{"compound": "U2BiCs3Se9", "space_group": "#164", "method": "r2SCAN+rVV10", "main component Vzz of the EFG tensor at Bi [×10²¹ V/m²]": 0.97, "Bi-site field-gradient asymmetry parameter": 0.00, "absolute value of the nuclear quadrupole coupling constant of bismuth [MHz]": 9.93, "highest nuclear quadrupole resonance frequency of bismuth [MHz]": 1.66}
{"compound": "RhCrAs", "space_group": "#189", "method": "r²SCAN", "main component Vzz of the EFG tensor at Cr [×10²¹ V/m²]": -1.23, "Cr-site field-gradient asymmetry parameter": 0.20, "absolute value of the nuclear quadrupole coupling constant of chromium [MHz]": 4.46, "highest nuclear quadrupole resonance frequency of chromium [MHz]": 2.24, "main component Vzz of the EFG tensor at Rh [×10²¹ V/m²]": 2.93, "Rh-site field-gradient asymmetry parameter": 0.36}
{"compound": "GaZnSb2", "space_group": "#122", "method": "r2SCAN+rVV10", "main component Vzz of the EFG tensor at Zn [×10²¹ V/m²]": 0.48, "Zn-site field-gradient asymmetry parameter": 0.00, "absolute value of the nuclear quadrupole coupling constant of zinc [MHz]": 1.42, "highest nuclear quadrupole resonance frequency of zinc [MHz]": 0.426, "main component Vzz of the EFG tensor at Ga [×10²¹ V/m²]": 0.15, "Ga-site field-gradient asymmetry parameter": 0.00}
{"compound": "V2GeN", "space_group": "P63/mmc", "method": "r²SCAN", "main component Vzz of the EFG tensor at V [×10²¹ V/m²]": -1.33, "V-site field-gradient asymmetry parameter": 0.00, "absolute value of the nuclear quadrupole coupling constant of vanadium [MHz]": 1.67, "highest nuclear quadrupole resonance frequency of vanadium [MHz]": 0.358, "main component Vzz of the EFG tensor at Ge [×10²¹ V/m²]": -19.4, "Ge-site field-gradient asymmetry parameter": 0.00}